Compound  Symmetry  System  Method  Result  lab value
YAu2Al  Fm-3m  -  hybrid DFT (HSE06)  volume 19.6 Å³/atom  -
Ni2MoGe2Si4  C222  -  DFT (LDA)  density of states within about 0.2 eV of the Fermi level 0.553 states/eV per atom  -
C2H3P5O2  P2_12_12_1  -  optB86b-vdW  hole mass (harmonic mean over directions) 2.084 m_e  -
Pt3In  I4/mmm  +1.6% uniaxial strain along [110]  DFT (r2SCAN)  lattice constant a 4.111 Å; lattice constant c 7.747 Å; density 17.76 g/cm³; mean distance to the nearest neighbour 2.824 Å; shortest distance from In to its first shell of neighbours 2.824 Å; longest distance from In to its first shell of neighbours 2.932 Å  unstrained Pt3In (yixunite, Pm-3m): density = 18.33 g/cm³ (given as specific gravity)